[r2SCAN+rVV10] C4H12AgNSe5 in Cc: energy above hull (E_hull) = 89 meV per atom, cohesive energy E_c = 3.62 eV atom⁻¹, ρ_calc = 3.08 g cm⁻³
[r2SCAN meta-GGA] CuAlGe2S6 in C2/c: volume per atom = 22.2 Å^3/atom
[r2SCAN+U] Na2RaFeV2O8 in C2/m, no. 12: Bader partial charge averaged over Na sites = 0.90 e, Bader partial charge averaged over Ra sites = 1.67 e, Bader partial charge averaged over Fe sites = 1.57 e, Bader partial charge averaged over V sites = 2.23 e, Bader partial charge averaged over O sites = -1.19 e
[r2SCAN meta-GGA] Ca3ThPu2N6 in C2/m, no. 12: electron effective mass for density of states calculations = 6.7 m₀, 300 K effective density of conduction-band states N_C = 4.4e+20 cm⁻³, separation between the lowest conduction band and the next one of the same spin = 0.00 eV, energy separation to the opposite-spin conduction band minimum = 0.44 eV, effective hole mass = 0.80 m₀, DOS effective mass m*_DOS (holes) = 1.8 m₀
[r2SCAN+rVV10] Cr2AsTe6 in P-31m, no. 162: ρλ along the worst axis = 35.8 ×10⁻¹⁶ Ω m²
[r2SCAN+rVV10] GeSb2Se4 in R3m, no. 160: modulus of rigidity = 23.2 GPa, elastic modulus = 57.4 GPa, Poisson's ratio ν = 0.24, ρ_calc = 5.78 g cm⁻³, modulus of hydrostatic compression = 32.7 GPa, universal anisotropy factor A_U = 1.7
[r2SCAN+rVV10 shifted to the HSE06 gap] CaHgI4 in P2/m: calculated absorption edge offset above E_g = 0.30 eV, E_onset (direct absorption, α = 10/μm) = 2.85 eV, direct contribution to the absorption coefficient at 589 nm = 0.00 per μm, photovoltaic efficiency limit of a 0.5 μm film from direct optical transitions = 12.2 %
[r2SCAN+rVV10] Cs2SiTe4 in C2/m, no. 12: C11 = 27.5 GPa, C12 = 6.0 GPa, C13 = 10.6 GPa, C22 = 29.1 GPa, C23 = 4.4 GPa, C33 = 22.9 GPa
[r2SCAN+rVV10] SiSb in C2/m, no. 12: bulk modulus B_0 = 28 GPa
[r2SCAN+U] Mn2TiV3(PO4)6 in P1: bulk modulus B_0 = 141 GPa
[r2SCAN meta-GGA] Pd8BiTe2 in C2/m, no. 12: lightness in the CIE L*a*b* color space = 80, CIE a* = 0.00, b* = 5, chroma C* = 5
[r2SCAN meta-GGA] Mg2Pt9Zn in P4/mmm, no. 123: Bader partial charge averaged over Mg sites = 1.66 e, Bader partial charge averaged over Pt sites = -0.46 e, Bader partial charge averaged over Zn sites = 0.80 e